crystal  case  method  remark  length of the new C-Mg bond in the product [Å]
MgF2 (110) surface  ligand transfer F* + B(CH3)3 → CH3* + BF(CH3)2, which hands CH3 to a top Mg atom (originally bonded to 5 F), 1.58 nm² cell  r²SCAN+rVV10  the product has a lower form  2.38